Calculated properties

- near-interface Si DB (three O back bonds) in nitrided SiO2 on Si(001), at a depth of 5.9 Å in amorphous SiO2 from interface 1: hybrid DFT (HSE06) (remark: one site in one model; this method missed its lab check) (+1/0) charge transition level above the Si VBM 0.18 eV
- NH2 adsorbed on Ni-terminated δ-Ni2Si(100) (axes b < a < c): r2SCAN+rVV10//rev-vdW-DF2 (remark: the same calculation in rev-vdW-DF2 missed its lab check) formation energy (reference species: NH3(g), H2(g)) -0.93 eV
- Y5Ge3C (P63/mcm), r2SCAN structure: r2SCAN+SOC + Boltzmann transport with a constant mean free path (remark: the same calculation in r2SCAN missed its lab check; so anisotropic that a polycrystal's value can lie far from the mean) 295 K ordinary Hall coeff. (low field, B along a, − for electrons, + for holes) 8.12 ×10⁻¹⁰ m³/C, 295 K low-field ordinary Hall coefficient (B along c, electrons negative, holes positive) -36.2 ×10⁻¹⁰ m³/C, ordinary Hall effect (OHE) coefficient averaged over orientations at 295 K (weak field, negative for electrons) -6.65 ×10⁻¹⁰ m³/C
- alpha-quartz O2Si, C_Si–Cu_i complex, lowest-energy structure taken separately for each charge: DD-r2SCAN (remark: not checked against measurements) relaxation volume of the defect with charge 0 28.1 Å^3